First-principles data

With PET-OMat-S (machine-learned potential), we obtain for Ti substituting for Y in Y2C3N6 (space group R-3c) (1 in 8) an energy of substitution of 2.40 eV.
Calculations on calcium-site zirconium (Zr_Ca) in tetragonal Ca-Pd-Au-Al compound Ca2Pd3AuAl4 (space group P-4m2) (1 in every 8 substituted) with GGA-PBEsol yield an energy of substitution of 0.63 eV.
With r²SCAN, we obtain for bismuth-site magnesium (Mg_Bi) in eulytine (Bi4Si3O12) (1 in every 8 substituted) an energy of substitution of -0.75 eV.
With HSE, we obtain for titanium-site vanadium (site 6 of 6) in trigonal Ti2CN (space group P3m1) (1 in every 24 substituted) an energy of substitution of 0.83 eV.
Calculations on copper-site zinc (Zn_Cu) in orthorhombic CuPSe (space group Pnma) (1 in every 8 substituted) with r²SCAN yield an energy of substitution of -0.38 eV.
Calculations on scandium-site aluminum (Al_Sc) in trigonal yttrium scandium nitride (YSc2N3) (space group P-3m1) (1 in every 8 substituted) with PET-OMat-S (machine-learned potential) yield an energy of substitution of 2.49 eV.
With LAK, we obtain for sulfur-site selenium (Se_S) (4-fold site) in rhombohedral rhodium sulfide (Rh3S8) (space group R-3) (1 in every 24 substituted) (remark: doubtful: it includes the strain energy of another functional's geometry) an energy of substitution of 0.24 eV.
With revTPSS, we obtain for arsenic-site bismuth (Bi_As) in trigonal Ge2As2Te5 (space group P-3m1) (1 in every 8 substituted) (remark: doubtful: it includes the strain energy of another functional's geometry) an energy of substitution of -0.45 eV.
With r²SCAN, we obtain for titanium-site vanadium in Cu3Au-type TiIr3 (1 in every 8 substituted) an energy of substitution of 0.89 eV.
With GGA-PBEsol, we obtain for Pb substituting for Ge in inverse Heusler Mn2CoGe (space group F-43m) (1 in 8) (remark: doubtful) an energy of substitution of 2.71 eV.
Calculations on copper-site gold (Au_Cu) (site 1 of 2) in rhombohedral Ag-Cu compound Ag3Cu4 (space group R3) (1 in every 16 substituted) with r2SCAN+SOC (remark: doubtful: it includes the strain energy of another functional's geometry) yield an energy of substitution of -0.36 eV.
With r2SCAN+SOC, we obtain for sulfur-site phosphorus (P_S) (site 3 of 3) in orthorhombic ordered PbS0.75Se0.25 (space group Cmmm) (1 in every 12 substituted) an energy of substitution of 1.84 eV.
With GGA-PBEsol, we obtain for aluminum-site silicon (Si_Al) (next to 2 Al and 6 Au) in monoclinic La-Au-Al compound La2Au7Al3 (space group P2/m) (1 in every 6 substituted) an energy of substitution of 0.53 eV.
With GGA-PBEsol, we obtain for niobium-site bismuth (Bi_Nb) in palmierite-type Ba3Nb2O8 (space group R-3m) (1 in every 4 substituted) an energy of substitution of 7.62 eV.
With GGA-PBEsol, we obtain for phosphorus-site antimony (Sb_P) (site 2 of 3) in monoclinic GaAlNP (space group Cm) (1 in every 9 substituted) an energy of substitution of 2.48 eV.
Calculations on indium-site cadmium (Cd_In) (site 2 of 4) in monoclinic ordered In0.5Ga0.125Al0.375N (space group Pm) (1 in every 8 substituted) with HSE yield an energy of substitution of 2.68 eV.
With r2SCAN+D3(BJ)-ATM+SOC, we obtain for zirconium-site indium (In_Zr) in trigonal ZrSiC2 (space group P3m1) (1 in every 9 substituted) an energy of substitution of 3.02 eV.
With r²SCAN, we obtain for germanium-site nickel (Ni_Ge) in CdGeP2 chalcopyrite (1 in every 8 substituted) an energy of substitution of 1.28 eV.
Calculations on antimony-site tin (Sn_Sb) in orthorhombic Y3SbO7 (space group Cmcm) (1 in every 4 substituted) with HSE (remark: doubtful: it includes the strain energy of another functional's geometry) yield an energy of substitution of 2.46 eV.
With HSE06+D3(BJ), we obtain for W substituting for V in 1T-VS2 (space group P-3m1) (1 in 9) (remark: doubtful: it includes the strain energy of another functional's geometry) an energy of substitution of 2.35 eV.
With vdW-DF-cx, we obtain for Cd substituting for Mg (next to 12 Mg) in Mg7Au (space group Fm-3m) (1 in 56) (remark: doubtful: it includes the strain energy of another functional's geometry) an energy of substitution of -0.53 eV.
With HSE, we obtain for titanium-site hafnium (Hf_Ti) in tetragonal Ti-Mo compound Ti2Mo (space group I4/mmm) (1 in every 18 substituted) an energy of substitution of -0.07 eV.
Calculations on cobalt-site manganese (Mn_Co) (site 1 of 2) in tetragonal cobalt nickel silicide (Co3NiSi8) (space group P4/mmm) (1 in every 12 substituted) with r2SCAN+rVV10 yield an energy of substitution of 1.66 eV.
Calculations on ruthenium-site iridium (Ir_Ru) (site 1 of 2) in tetragonal Hf-Ru compound Hf5Ru3 (space group P4/mmm) (1 in every 12 substituted) with MS-PBEl (remark: doubtful: it includes the strain energy of another functional's geometry) yield an energy of substitution of -0.48 eV.